ωB97M(2)//PBE0-D3(BJ) predicts that the gas-phase reaction Ta(NEt)(OiPr)3 → Ta(NEt)H(OiPr)2 + Me2CO (remark: not checked against measurements) has a ΔH_298K for the reaction of 198.8 kJ/mol.
r²SCAN predicts that an O atom (bonded to 1 In and 2 Ga; 2.73 Å from the defect) at interstitial H (charge -1; as a hydroxyl; nearest metals In at 2.6 Å, Zn at 2.6 Å, Ga at 3.0 Å, Ga at 3.0 Å and Ga at 3.1 Å) in amorphous InGaZnO4 of low density (5.24 g/cm³) (remark: such values missed their lab check; a learned potential made the glass; metals trap two of the electrons, and in HSE06 such forms are almost never as stable as charge +1) has a ¹⁷O C_Q of 4.62 MHz and an asymmetry parameter η of the electric field gradient tensor of 0.79.
transition-state theory on optB88-vdW//r2SCAN+rVV10 gives the reaction Ru(PhEt)(Et-chd) → Ru(PhEt)* + Et-chd* (Ru(PhEt)(Et-chd) = (1-ethyl-1,4-cyclohexadiene)(ethylbenzene)ruthenium) at a full inhibitor layer of bis(dimethylamino)dimethylsilane (bound by SiMe2(NMe2)2 → SiC4H12N* + C2H6N*; 1.1 per nm²) on clean TiN(100) (1.78 nm² slab cell, gas phase at 10 Pa) (remark: not checked against measurements; a spectator ligand has slipped on or left its metal; a structure isn't fully relaxed; from a constrained structure, not a true saddle; its electronic state is in doubt; with estimated vibrations) an activation energy for reaction out of the adsorbed state from the Arrhenius equation at 250 °C of 2.59 eV and a log k (base 10, k in s⁻¹) for the surface reaction from the adsorbed state at 250 °C of -11.0.
r²SCAN gives an O atom (bonded to 4 In; 2.34 Å from the defect) at interstitial H (charge +1; as a hydroxyl; nearest metals In at 2.7 Å, In at 2.7 Å, In at 2.8 Å, In at 3.0 Å and In at 3.1 Å) in amorphous In-Ga-Zn oxide (In:Ga:Zn = 4:1:1) (remark: such values missed their lab check; a learned potential made the glass; the structure isn't a minimum in HSE06; includes a lasting rearrangement of the glass) a ¹⁷O C_Q of 3.20 MHz and an asymmetry parameter η of the electric field gradient tensor of 0.27.
HSE06 on r2SCAN geometries gives an In atom (neighbours O at 2.08, 2.11, 2.12, 2.22 and 2.24 Å; nearest metal In at 3.27 Å; 4.89 Å from the defect) at an O vacancy (charge +1; the missing O was bonded to 3 In and 1 Zn; nearest metals In at 1.7 Å, Zn at 2.4 Å, In at 2.7 Å, In at 2.9 Å and In at 2.9 Å) in a-InZnO (In:Zn = 5:1) (remark: a learned potential made the glass; it may ionize in a larger cell; this form is never the stable one in HSE06) a s-orbital spin population in the atom's PAW sphere of 0.007 electrons, a p component of the local spin magnetization in the PAW sphere of 0.003 electrons and a d component of the site-projected spin magnetisation (PAW sphere) of 0.000 electrons.
r²SCAN gives interstitial H near the interfaces of HfO2 over SiO2 on Si(001) (0.2 Å inside amorphous SiO2 from interface 1 between SiO2 and the upper (001) surface of Si, coordinated by 2 Si (q = +1) or 1 Si (q = -1)) (remark: one site in one model; its depth differs with its charge; the same calculation in HSE06 missed its lab check) a (+1/-1) charge transition level above the Si VBM of 0.46 eV.
r²SCAN gives a Sn atom occupying a Ti lattice site in AlTiN2 (I41/amd) (atomically ordered alloy) (remark: not checked against measurements) an E_sol(Sn), μ_Sn = E_bulk(Sn), μ_Ti = E_bulk(Ti) of 6.37 eV.
r2SCAN+rVV10//rev-vdW-DF2 predicts that the dissociation of adsorbed CH3CHCH2 into adsorbed CH3CHCH and H on the Co/Si-terminated CoSi(100) surface (remark: the same calculation in rev-vdW-DF2 missed its lab check; the slab's lower magnetic state isn't used) has an energy barrier for the surface reaction from the adsorbed initial state of 0.95 eV and an ETS − E(gas-phase reactant) of -0.52 eV.
r²SCAN predicts that an O atom (bonded to 1 Ga and 3 Zn; 3.15 Å from the defect) at interstitial H (charge -1; as a hydroxyl; nearest metals Zn at 2.5 Å, Zn at 2.7 Å, Zn at 2.8 Å, Ga at 2.9 Å and Ga at 3.0 Å) in a-GaZnO (Ga:Zn = 1:2) (remark: not checked against measurements; a learned potential made the glass; it may ionize in a larger cell; metals trap two of the electrons, and in HSE06 such forms are almost never as stable as charge +1; without the cell's charged background, about 0.2 eV higher per unit of positive charge; with the core hole its sign may differ) has an O 1s XPS binding energy shift (initial-state approximation) referenced to the mean of all O sites in the defect-free film of -0.34 eV and a defect-induced initial-state shift in the O 1s binding energy of the same atom of -0.24 eV.
r2SCAN+rVV10 predicts that Pca2_1 HfO2:(Y,Sc) with 3.12% Y and 3.12% Sc on the cation sublattice and 1.56% charge-compensating V_O on the O sublattice (zero external stress, single Hf30YScO63 SQS cell, concerted ferroelectric switching by O migration across the cation layers via Pbcm) (remark: this method missed its lab check; real films switch at far lower fields) has an Ec (intrinsic, max. path slope, forward) of 18.5 MV/cm and a theoretical intrinsic coercivity from the steepest slope of the polarization-reversal path, backward of 18.0 MV/cm.
r²SCAN predicts that an O atom (bonded to 3 In; 3.95 Å from the defect) at interstitial H (charge -1; as H on metal; nearest metals Zn at 1.6 Å, Zn at 1.7 Å, In at 3.0 Å, Zn at 3.3 Å and In at 3.4 Å) in a-InZnO (In:Zn = 2:1) (remark: such values missed their lab check; a learned potential made the glass; usually not the lowest form at this charge) has a ¹⁷O C_Q of 3.85 MHz and an asymmetry parameter η of the electric field gradient tensor of 0.12.
r2SCAN on r2SCAN+rVV10 geometries gives a C atom (in C9H24NO3Si, which has no bond to the surface; bonded to 2 H, C and Si) of reacted (3-aminopropyl)triethoxysilane (turned into C9H24NO3Si (with H from the slab, with no bond to the surface)) on H-covered Ru(0001) (θ = 1 ML, fcc sites) (0.63 nm⁻² coverage) (remark: other products may be lower) a ground-state Bader charge of C of -0.76 e.
ωB97M-V//ωB97X-D3(BJ) predicts that gaseous GaCl3(thf) (name: trichloro(tetrahydrofuran)gallium) (remark: not checked against measurements) has a vertical ionization energy of 10.94 eV, an adiabatic ionization energy of 10.00 eV, an EA_ad (anion is a loosely bound fragment complex) of 1.04 eV and a VDE of the anion (dissociated into weakly bound fragments) of 3.49 eV.
detailed balance with unit sticking on r2SCAN+rVV10//rev-vdW-DF2 gives a TiF4 surface species on C54-TiSi2(131) with Si and Ti in the outermost layer (axis lengths a < b < c) (remark: the same calculation in rev-vdW-DF2 missed its lab check on binding energies; some starts fell apart, so it may be short-lived) a log10(k_des/s⁻¹) at 200 °C of -13.7, a log10(k_des/s⁻¹) at 300 °C of -8.5 and a log10(k_des/s⁻¹) at 400 °C of -4.8.
GGA-PBEsol gives Hf-substituted rutile TiO2 (1 Hf_Ti per 8-f.u. cell) ((110) film coherently strained by +2% in plane, Cm space group) (remark: not checked against measurements; for one orientation of the dopants) a ΔE_strain relative to the unstrained structure of 28.7 meV per formula unit and an in-plane stress (σxx + σyy)/2 (tensile positive) of 6.5 GPa.
r2SCAN+rVV10//rev-vdW-DF2 predicts that H atom transfer from adsorbed CH3CCH to the Al-terminated Al3Ta(110) surface, leaving CH3CC* (remark: the same calculation in rev-vdW-DF2 missed its lab check) has an energy barrier for the surface reaction from the adsorbed initial state of 1.32 eV and an ETS − E(gas-phase reactant) of -0.43 eV.
r²SCAN predicts that the Ru(0001)/bcc Ta(110) CSL heterointerface containing Cu (1 solute per 0.76 nm², 6:5 surface unit cell match, twist angle 19.5°, Ta strain 0.2% and -1.8%) (remark: this method missed its lab check; an idealized interface, with no sites tried inside the Ta; the conductor would break within itself first) has a free-surface minus interface segregation energy per solute atom (Rice-Wang, negative = embrittling), with the solute on the Ta fracture surface of -0.47 eV and a W_sep(segregated) − W_sep(clean), solute on the Ta free surface of -0.10 J/m2.
transition-state theory on rev-vdW-DF2//r2SCAN+rVV10 (no better than guessing on published processes) gives the initial uptake of tricarbonyl(2,3-dimethylbutadiene)ruthenium with no inhibitor on bare Ru(0001) versus amorphous Si3N4 with 4.3 NH2 and 4.3 NH per nm² (precursor at 10 Pa) (remark: this method missed its lab check on sticking probabilities; first steps on ideal surfaces, not a film's selectivity; one patch of a glass that a learned potential made; the slab has a lower form; this approach missed its lab check on selectivity; uptake on Ru(0001) may be too high) a log10 of the relative uptake rate on Ru(0001) versus Si3N4 at 150 °C of 17.5, a log10 of the relative uptake rate on Ru(0001) versus Si3N4 at 250 °C of 15.0 and a log10 of the relative uptake rate on Ru(0001) versus Si3N4 at 350 °C of 13.3.
LAK + Landauer transport gives the asymmetric 27.8° grain boundary (2 -8 7)/(-10 4 1) (Σ13) in L12 Al3Sc (remark: the same calculation in r2SCAN missed its lab check on pure metals' clean boundaries) an AR of 1.81 fΩ m², a ⟨R⟩ for electrons impinging from the (2 -8 7) grain of 50.4 %, a ⟨R⟩ for electrons impinging from the (-10 4 1) grain of 51.2 % and a specific Landauer conductance (per unit area) of 0.2813 ×10¹⁵ S/m².
PBE0-D3(BJ)//ωB97X-D3(BJ) gives the electron-attachment-induced fragmentation of vapor-phase BCl3 into BCl2⁻ and neutral Cl (remark: not checked against measurements) a thermochemical onset at 0 K of 3.85 eV.
DD-RSH-CAM gives a Rh atom occupying a W lattice site in 2H-WSe2 (P63/mmc) a nearest-neighbour Rh–Se distance, charge state -2 of 2.39 Å and a magnitude of the Rh displacement from its lattice site for defect charge -2 of 0.66 Å.
r2SCAN+rVV10 gives one He atom in ZrO2 in non-crystalline form (at the minimum-energy site of one simulation cell, centre 2.38 Å from the closest atom of the guest-free glass, closest contact He···O = 2.41 Å) (remark: not checked against measurements; a learned potential made the glass) a ΔE_sol (free gas → dissolved state, negative if exothermic) of 0.16 eV and a solution-energy zero-point correction ΔE_ZPE of 0.05 eV.
PBEsol (partly with r2SCAN force constants) + T-matrix and Boltzmann transport predicts that interstitial Mg in zinc-blende InP (F-43m) (charge +2, no free-carrier scattering, 1e20 defects/cm³) (remark: the same calculation in r2SCAN missed its lab check on dopants that give free carriers; the defect's scattering is probably a little low) has a lattice thermal conductivity κL at 300 K for a boundary mean free path of 20 nm of 3.27 W m-1 K-1, a lattice thermal conductivity κL at 300 K for a boundary mean free path of 100 nm of 7.01 W m-1 K-1 and a lattice thermal conductivity κL at 300 K for a boundary mean free path of 1000 nm of 15.0 W m-1 K-1.
PBEsol ΔSCF on r2SCAN+rVV10 geometries predicts that a surface O atom (bonded to 3 Mo, and to Hf of the adsorbate; 0.1 Å above the adsorbate-free surface's top heavy atom; one of 2 alike) beside intact adsorbed HfBr4 on O(2×1)/Mo(110) with threefold-hollow adsorption at θ_O = 0.5 (0.89 nm⁻² coverage) (remark: its lab check passed, but had no case like this; partly dissociated, with a bond stretched by over 18%) has an EB(O 1s) (EF = 0, calibrated to one experimental line) of 531.24 eV.
r²SCAN predicts that Si on In's site next to interstitial O in bixbyite In2O3 (Ia-3) (charge +1, on the In site with 6 O at 2.13 to 2.23 Å) has a q_Bader(O) for one atom 2.5 Å from the defect center (higher of 2 distinct values at this distance) of -1.26 e, a mean Bader charge on 2 In atoms at 3.3 Å from the defect centre of 1.94 e, a mean Bader charge on 4 In atoms at 3.4 Å from the defect centre of 1.94 e, a Bader charge on a single O atom at 3.4 Å from the defect centre of -1.28 e, a Bader charge on a single O atom at 3.8 Å from the defect centre of -1.27 e and a Bader charge on a single In atom at 3.8 Å from the defect centre of 1.92 e.
HSE06 on r2SCAN geometries gives a Ga atom (bonded to 4 O at 1.87 to 1.93 Å) in amorphous oxide with a metal composition of In:Ga:Zn = 2:1:1 (pristine structure from quench run 3) (remark: such values missed their lab check; a learned potential made the glass) a ⁷¹Ga quadrupolar coupling constant C_Q of 27.3 MHz.
ωB97M-V without VV10//ωB97X-D3(BJ) predicts that gaseous SiEtCl2 (name: dichloro(ethyl)silicon) has a dipole moment of 2.12 D.
HSE06 on r2SCAN geometries gives an O atom (bonded to 2 In, 1 Ga and 1 Zn; 2.69 Å from the defect) at an O vacancy holding one H (charge -1; as H on metal; the missing O was bonded to 1 Ga and 2 Zn; nearest metals In at 1.6 Å, In at 1.8 Å, Zn at 1.9 Å, Zn at 3.5 Å and In at 3.6 Å) in amorphous oxide with a metal composition of In:Ga:Zn = 5:1:3 (remark: such values missed their lab check; a learned potential made the glass; it may ionize in a larger cell; metals trap two of the electrons, and in HSE06 such forms are almost never as stable as charge +1) a ¹⁷O C_Q of -3.41 MHz.
ωB97M-V//r2SCAN+rVV10 predicts that XeF2 adsorbed on chlorinated rutile TiO2(110), with 2.6 terminal Cl and 2.6 bridging Cl per nm² (coverage 0.87 per nm², intact) (remark: not checked against measurements; depends on the slab's thickness; at best metastable, as a reacted form is lower in r2SCAN+rVV10) has an adsorption energy (negative if bound) of -1.20 eV.
GGA-PBEsol gives Mg at the Mo/α-Al2O3 coincidence phase boundary, (110) plane of Mo against the Al-terminated (0001) plane of α-Al2O3 (interfacial solute density of one atom per 0.77 nm², 11:4 surface cells in coincidence at 7.1°, Al2O3 side strained by 2.4% and -3.9%) (remark: the same calculation in r2SCAN missed its lab check; an idealized interface, with no sites tried inside the Al2O3; the cell's two interfaces act on each other across the thin layer) a free-surface minus interface segregation energy per solute atom (Rice-Wang, negative = embrittling), with the solute on the Mo fracture surface of -0.21 eV.
CCSD(T)//ωB97X-D3(BJ) gives the gas-phase dissociative electron attachment e⁻ + SiH2(NHtBu) → SiH2 + NHtBu⁻ (remark: not checked against measurements) a thermochemical onset at 0 K of 2.39 eV.
r2SCAN + SOC + Boltzmann transport with a constant mean free path predicts that CaAu2 (Imma) (r2SCAN structure, axes a < b < c) (remark: not checked against measurements) has a Δρ⊥/ρ0 (orbital, averaged over three axes, Bλ = 100 T·nm) of 2.3 %, a Δρ⊥/ρ0 (orbital, averaged over three axes, Bλ = 1000 T·nm) of 47 %, an orbital Δρ∥/ρ0 averaged over three axes at Bℓ = 100 T·nm of 1.2 % and an orbital Δρ∥/ρ0 averaged over three axes at Bℓ = 1000 T·nm of 21 %.